First-principles data

[DFT-r2SCAN] Ga₅Zn₂₂Ni₂₈Na (C2/m, no. 12): computed bandgap energy = 0.00 eV